Computed values

Li2LaNi in Cmcm, #63 | HSE06 hybrid DFT | density of states within about 0.2 eV of the Fermi level 0.476 states/eV per atom
RhPt5Ni4 in P4/mmm, #123 | DFT (PBEsol) (remark: doubtful) | density of states within about 0.2 eV of the Fermi level 1.669 states/eV per atom